Computed values

When Al2O3 [R3m] ((0001) biaxial strain, ε = +3%) is calculated with r²SCAN, the strain energy E_s is 27.11 meV per atom and the average in-plane normal stress (+ tensile, − compressive) is 15.48 GPa.